Calculated properties

| compound | symmetry | functional | remark | net magnetic moment μ [μB per atom] |
|---|---|---|---|---|
| CuNiTe2 | P-3m1, trigonal | r2SCAN meta-GGA | - | 0.00 |
| Sr2CaMn6O9 | Immm, orthorhombic | r2SCAN+U | - | 0.00 |
| LaSbTe | P21/m | optB86b-vdW | - | 0.00 |
| MgMn(BO3)2 | R-3, rhombohedral | r2SCAN+U | - | 0.00 |
| ScGaO3 | P63/mmc | HSE06 hybrid DFT | - | 0.00 |
| VSbO4 | I41md | r2SCANh | - | 0.33 |
| MgZn2P2 | P-3m1, trigonal | r2SCAN meta-GGA | - | 0.00 |
| Tm3S4 | C2/m, monoclinic | r2SCAN+rVV10 | 4f moments left out | 0.00 |
| Ti3TaFe2NiIrAs4 | P2221 | r2SCAN meta-GGA | - | 0.00 |
| InGa2P3 | Cmc2_1, orthorhombic | r2SCAN+rVV10 | - | 0.00 |
| GaSn2Br5 | I4/mcm, tetragonal | r2SCAN+rVV10 | - | 0.00 |
| RuAs4 | P21/c | r2SCAN+rVV10 | - | 0.00 |
| Mn5Ti4O18 | P-1 | r2SCAN meta-GGA | - | 0.00 |
| LiScIrP | F-43m, cubic | r2SCAN meta-GGA | - | 0.00 |
| ThN2 | Pa-3, cubic | r2SCAN meta-GGA | - | 0.00 |
| CrWO4 | P-1 | HSE06 hybrid DFT | - | 0.00 |